First-principles data

At the PBEsol ΔSCF on r2SCAN+rVV10 geometries level, a Si atom (in Cl2Si; bonded to 2 Cl, and to 2 Si of the surface) of reacted SiCl2 (inserted into a surface Si-Si bond) on Si(100)-(2×1):H with H–Si–Si–H dimers (coverage = 0.85/nm2) (remark: not checked against measurements; other products may be lower) shows a core-level Si 2p3/2 binding-energy shift (relative to Si bonded to 2 Cl in gaseous SiCl2) of -3.55 eV.
According to ωB97M-V/SMD//B3LYP-D4, the aqueous cleavage of the Si-Si bond of SiH2(SiH3)-SiH3 (a cluster model of silicon) by HF (no further explicit waters, etchant at 1 mol/L, direct path with no adduct) (remark: this method missed its lab check) has a Gibbs energy barrier at 25 °C (largest rise from the reactants or any minimum reached first) of 187.7 kJ/mol, a log10 of the Eyring rate per bond in s⁻¹ (25 °C, 1 mol/L of etchant) of -20.1 and a log10 of the second-order Eyring rate constant per bond in L mol⁻¹ s⁻¹ (25 °C, dilute limit) of -20.1.
At the HSE06 level, a Cu_Si center in low quartz (silicon(IV) oxide) (charge -2, spin 1/2, about C2 symmetry, nucleus: Cu with 4 O at 1.87 to 1.93 Å, part of the defect and with the most spin) (remark: transition-metal guests' couplings missed their lab check; much of the isotropic part may be the PAW potential's error; the orbital term is left out, and may be large) shows a principal ⁶³Cu hyperfine value (smallest in size) of -59.6 MHz, a principal ⁶³Cu hyperfine value (middle in size) of 205 MHz, a principal ⁶³Cu hyperfine value (largest in size) of -784 MHz and a core-polarization part of the isotropic ⁶³Cu hyperfine coupling of -252 MHz.
At the PBEsol on HSE06 geometries level, the Hᵢ-B_C complex in 4H-carborundum (4H polytype, charge -1, spin 1/2, on the quasi-cubic site of C, about Cs symmetry, nucleus: Si with 1 H at 1.70 Å, 3 C at 1.87 to 1.89 Å and 1 B at 1.99 Å, 1.7 Å from the atom with the most spin) (remark: this charge is never the stable one; rough, as it's sensitive to the k-mesh; the isotropic part lacks core polarization) shows an isotropic ²⁹Si hyperfine coupling a of -123 MHz and an axial ²⁹Si hyperfine coupling b (A∥ = a + 2b) of -2.17 MHz.
According to r2SCAN on r2SCAN+rVV10 geometries, an O atom (bonded to Mo, and to Mo of the surface) of intact adsorbed MoO2Cl2 on pristine Mo(110) (coverage = 0.89/nm2) (remark: partly dissociated, with a bond stretched by over 18%; at best metastable, as a reacted form is lower) has a Bader charge of O (ground state) of -1.02 e, a Bader charge of O (with the core hole, counting its charge) of -0.72 e and an adsorbate's gain of Bader electrons with the core hole (which overstates the charge transfer) of 0.82.
At the LAK + Boltzmann transport with a constant mean free path level, beta-tungsten monoboride (r²SCAN geometry, c < a < b setting) (remark: the same calculation in r2SCAN missed its lab check) shows an apparent carrier density from the size of the mean Hall coefficient at 295 K of 8.84 ×10²² cm⁻³ and a Hall mobility at 295 K per nm of mean free path of 0.978 cm²/(V s).
At the scalar-relativistic Hartree-Fock level, an isolated pair of neutral Zr and Sn atoms (lowest electronic state found, head-on collision, by centre-of-mass energy) (remark: not checked against measurements) shows a distance of closest approach (at 1000 eV) of 0.700 Å and a distance of closest approach (at 3000 eV) of 0.4943 Å.
According to ωB97M-V/SMD//B3LYP-D4, the aqueous cleavage of the Si-O bond of Si(OH)2F-OSi(OH)3 (a cluster model of SiO2) by HO2⁻ (keeping its O-O bond) (3 further explicit waters, etchant at 1 mol/L, associative path) (remark: this method missed its lab check; the change with temperature is unreliable) has a Gibbs energy barrier at 80 °C (largest rise from the reactants or any minimum reached first) of 55.1 kJ/mol and a log10 of the Eyring rate per bond in s⁻¹ (80 °C, 1 mol/L of etchant) of 4.7.